First-principles data

[PBE0@PBE] LiAsNF (R3m, #160): computed band gap = 3.2 eV